A Ga atom (bonded to 6 O; 3.46 Å from the defect) at interstitial H (charge -1; as H on metal; nearest metals Zn at 1.6 Å, Zn at 1.7 Å, In at 3.2 Å, In at 3.2 Å and Ga at 3.3 Å) in amorphous InGaZnO4 was studied in LAK on r²SCAN geometries (remark: such values missed their lab check; a learned potential made the glass; usually not the lowest form at this charge), where its quadrupole coupling C_Q of ⁷¹Ga equals 8.9 MHz.